{"compound": "TiGeO₄", "space_group": "Cmmm, #65", "method": "DFT-PBEsol", "a-axis length [angstrom]": 6.429, "b [angstrom]": 6.404, "length of lattice vector c [angstrom]": 2.894, "volumetric mass density [g/cm3]": 5.143, "nearest-neighbor distance averaged over all atoms [angstrom]": 1.912, "average distance from Ge to its 6 nearest neighbors [angstrom]": 1.907}
{"compound": "In2GaAlO6", "space_group": "R3", "system": "Cd substituting for Al, 1 in 4", "method": "DFT-PBE", "a-axis length [angstrom]": 5.340, "length of lattice vector c [angstrom]": 14.13, "average of the 6 shortest interatomic distances from the doping site [angstrom]": 2.257, "per-atom volume change ΔV/V0 [%]": 3.246}
{"compound": "Mg₂HgSeTe₂", "space_group": "I4̄m2, #119", "system": "with +2.4% equibiaxial strain parallel to (001) in the ordered crystal's frame", "method": "DFT-PBEsol", "a-axis length [angstrom]": 4.613, "length of lattice vector c [angstrom]": 17.69}
{"compound": "AgAlOSe", "space_group": "R3m, #160", "method": "PBE+D3(BJ)", "a-axis length [angstrom]": 2.955, "length of lattice vector c [angstrom]": 26.49, "volumetric mass density [g/cm3]": 5.717, "nearest-neighbor distance averaged over all atoms [angstrom]": 2.319, "average distance from Al to its 3 nearest neighbors [angstrom]": 1.833}